Simulation summary

PbMnO$_3$ [P6$_3$mc] (double counting: following, bands: pbesol, kelvin: 600, wavelength: 633) was studied in PBEsol+DMFT at 600 K with no U on the anions, where its PM-state gap in the DMFT optical-response calculation equals 1.2 eV, its reflectivity at 633 nm (DMFT) equals 31 %, its optical absorption coefficient α at λ = 633 nm (DMFT) equals 9.8 per μm, its optical absorption edge of the insulator at α = 5 μm⁻¹ from dynamical mean-field theory equals 1.6 eV and its DMFT-calculated solar absorptivity of the insulator at a film thickness of 200 nm equals 57 %.